{"compound": "HgZn2F6", "space_group": "C2/m", "method": "hybrid DFT (HSE06)", "formation enthalpy [eV atom⁻¹]": -2.15}
{"compound": "orthorhombic Ni3 Sc2 Si4", "space_group": "No. 64", "method": "DFT (PBE)", "average volume per atom [A^3/atom]": 13.7}